Crystal	Space group	Method	Result
rhombohedral YPd$_4$CuIn$_2$	R$\bar{3}$m	r²SCAN	average Bader charge of Y 1.73 e; average Bader charge of Pd -0.72 e; average Bader charge of Cu 0.19 e; average Bader charge of In 0.48 e
LaLuS3	Cmcm	r²SCAN	mean Bader basin volume V$_{Bader}$ of La 20.6 Å^3; mean Bader basin volume V$_{Bader}$ of Lu 13.7 Å^3; mean Bader basin volume V$_{Bader}$ of S 28.0 Å^3
cubic Cs$_2$CaMnF$_6$	Fm$\bar{3}$m	r2SCAN+U	ΔE$_{hull}$ 0.0 meV/atom; mass density 4.56 g/cm³
Ca5AuZn2	I4/mcm	r²SCAN	DOS at the Fermi level (SOC included) 0.80 per eV per atom
triclinic ZnC$_6$H$_2$O$_4$N$_2$·2H$_2$O	P$\bar{1}$	r2SCAN+rVV10	pressure derivative of the band gap -95.4 meV/GPa; calculated band gap volume deformation potential 1.84 eV; calculated rate of change of the minimum vertical gap with the natural logarithm of volume 0.99 eV; bulk modulus −V(∂P/∂V) 19.3 GPa
tetragonal Y$_3$RuPd$_2$	P4/mmm	r²SCAN	unscreened intraband plasma energy 4.78 eV; lowest of the three principal unscreened plasma energies 4.18 eV; lowest-energy plasmon 11.49 eV; plasmonic quality factor −ε$_1$/ε$_2$ at 633 nm 0.39; solar absorptance of an opaque sample 39 %; daylight transmittance of a 10 nm film 36 %
tetragonal NbFeSn$_2$	I4mm	r²SCAN	worst-axis ρ$_{0λ}$ 71.4 ×10⁻¹⁶ Ω m²
cubic Ra$_2$ZnReO$_6$	Fm$\bar{3}$m	r²SCAN	imaginary dielectric function ε$_2$ (interband only) at 0.5 eV 1.6; imaginary dielectric function ε$_2$ (interband only) at 0.75 eV 0.11; imaginary dielectric function ε$_2$ (interband only) at 1 eV 0.00; imaginary dielectric function ε$_2$ (interband only) at 1.25 eV 0.00; imaginary dielectric function ε$_2$ (interband only) at 1.5 eV 0.00; imaginary dielectric function ε$_2$ (interband only) at 2 eV 0.00
monoclinic Na$_2$CoV$_2$O$_4$F$_6$·2H$_2$O	P2$_1$/c	r2SCAN+U shifted to the HSE06 gap	n(589 nm) at 3° from c 1.64; refractive index n for 589 nm light polarised nearly normal to the b–c plane 1.84; refractive index along the b axis at 589 nm 2.04
triclinic C$_{12}$H$_{34}$N$_2$Nd$_2$O$_{26}$P$_4$	P$\bar{1}$	r2SCAN+rVV10	mean Bader basin volume V$_{Bader}$ of N 8.6 Å^3; mean Bader basin volume V$_{Bader}$ of H 3.7 Å^3; mean Bader basin volume V$_{Bader}$ of Nd 15.8 Å^3; mean Bader basin volume V$_{Bader}$ of C 7.5 Å^3; mean Bader basin volume V$_{Bader}$ of P 3.4 Å^3; mean Bader basin volume V$_{Bader}$ of O 17.6 Å^3
C10H15NO	P21	HSE06	calculated bandgap energy 5.8 eV
MnPt3Al	C2/c	r²SCAN	formation energy -0.8 eV atom⁻¹
cubic Cs$_2$SrCaCl$_6$	Fm$\bar{3}$m	r2SCAN+rVV10	number of 5p electrons per cesium atom in filled states 6.0; occupied Cs 5p band centre relative to the VBM -6.00 eV; number of 3p electrons per chlorine atom in filled states 5.8; occupied Cl 3p band centre relative to the VBM -0.87 eV
Sc2Mo2C3	C2/m	r²SCAN	EFG V$_{zz}$ (Sc) -3.36 ×10²¹ V/m²; η$_Q$(Sc) 0.46; size of the Sc NMR quadrupolar coupling C$_Q$ 17.9 MHz; highest nuclear quadrupole resonance frequency of scandium 3.75 MHz; EFG V$_{zz}$ (Mo) -11.3 ×10²¹ V/m²; η$_Q$(Mo) 0.30
monoclinic Al(OH)$_2$At·2H$_2$O	C2/c	r2SCAN+rVV10	c-axis hole effective mass 4.0 m_e; hole effective mass along b 6.1 m_e; m$_h$* normal to the bc plane 14 m_e
monoclinic Hf$_2$CuGa$_3$	Cm	r²SCAN	plasma frequency 3.69 eV; RMS Fermi velocity 5.04 ×10⁵ m/s; ρλ 18.8 ×10⁻¹⁶ Ω m²; min. plasma freq. 3.04 eV; Drude plasma energy (maximum over directions) 4.36 eV; ρλ product along the best axis 14.1 ×10⁻¹⁶ Ω m²